rhombohedral N2PbTi (No. 166), under an applied pressure of 2 GPa | PBE | mean atomic volume: 13.1 Å^3/atom
hexagonal Fe4MnNb (No. 186) | PBEsol | magnetization M: 1.28 μB/atom
tetragonal ordered Ba0.5Sr0.5ZrO3 (No. 123), [100] axis strained uniaxially by +1.6% | rigid-ion Morse (force field) | E_strain: 3.917 meV atom⁻¹ | axial stress under uniaxial loading (tensile positive): 5.220 GPa
alpha-calcium fluoride | rev-vdW-DF2 | hole effective mass (harmonic mean over directions): 1.980 mₑ